{"formula": "NiPd2Te4", "sg": "C2/m", "xc": "PET-OMat-S (machine-learned potential)", "Hill shear modulus [GPa]": 26.56, "E_VRH [GPa]": 71.36, "polycrystalline Poisson's ratio ν (Hill average)": 0.343, "longitudinal sound speed in the polycrystalline material [km/s]": 3.677, "transverse wave speed c_T in a polycrystalline solid [km/s]": 1.796, "Debye temperature from elastic constants [K]": 212.7}
{"formula": "In6IrSr", "sg": "Pmma", "case": "neutral V_Ir center, 32-atom simulation cell, with respect to the elemental phases", "xc": "PBEsol", "formation energy [eV]": 1.13}
{"formula": "PdGdSb(10-10) slab", "sg": "P6_3mc", "case": "t_film = 11.8 Å", "xc": "HSE06", "remark": "doubtful: it includes the strain energy of another functional's geometry", "surface formation energy [J/m^2]": 1.24}
{"formula": "AuMnO3(100) slab", "sg": "P2_1/m", "case": "t_film = 17.8 Å", "xc": "PBEsol", "remark": "not the ground state", "largest local spin magnetic moment μ_spin [μB]": 3.171}
{"formula": "Sc3SiTe2(010) slab", "sg": "C2/m", "case": "t_film = 6.0 Å", "xc": "HSE12", "density of electronic states g(E) within roughly 0.2 eV on either side of the Fermi level [states/eV per atom]": 0.311}
{"formula": "SnNiAuIn(010) slab", "sg": "C2/m", "case": "t_film = 6.2 Å", "xc": "PBEsol", "calculated E_g [eV]": 0.00}
{"formula": "RhAl6Ge2", "sg": "P-62m", "xc": "PBEsol", "ΔE_f [eV per atom]": -0.29}
{"formula": "TaWAs3(001) slab", "sg": "C2/m", "case": "t_film = 8.0 Å", "xc": "HSE06", "density of electronic states g(E) within roughly 0.2 eV on either side of the Fermi level [states/eV per atom]": 0.380}
{"formula": "MnFeB2", "sg": "Pmc21", "xc": "PBEsol", "cell volume per atom [Å^3/atom]": 7.9}
{"formula": "Ta2RuSi2", "sg": "C2/m", "case": "Ge substituting for Si, 1 in 12", "xc": "r2SCAN+SOC", "remark": "doubtful: it includes the strain energy of another functional's geometry", "substitution energy E_sub [eV]": 0.92}
{"formula": "HfTiNi2Si2", "sg": "Pmn21", "case": "(100) surface, 7.4 Å film", "xc": "r²SCAN", "mean nearest-neighbor separation [angstrom]": 2.369, "film thickness (nucleus to nucleus) [angstrom]": 5.921, "minimum distance between any two atoms [angstrom]": 2.265}
{"formula": "Zn2Ni5As", "sg": "I4/mmm", "xc": "HSE06", "remark": "doubtful: it includes the strain energy of another functional's geometry", "ΔE_f [eV per atom]": -0.18}
{"formula": "VCsN2", "sg": "Fd-3m", "case": "Nb_V center, substituted fraction x = 1/8", "xc": "MS-B86bl", "remark": "doubtful: it includes the strain energy of another functional's geometry", "substitution energy E_sub [eV]": -0.35}
{"formula": "RuAsTe", "sg": "P21/c", "case": "(001) surface, 8.8 Å film", "xc": "LDA", "E_vac − E_F [eV]": 4.82}
{"formula": "La2ZnO4", "sg": "C2/m", "xc": "HSE06", "lattice parameter a [angstrom]": 13.95, "lattice parameter b [angstrom]": 3.805, "c-axis length [angstrom]": 10.07, "interaxial angle β in the conventional cell [deg]": 118.6}
{"formula": "TlCO2H(001) slab", "sg": "Pnna", "case": "t_film = 11.7 Å", "xc": "PBEsol", "surface formation energy [J/m^2]": 0.22}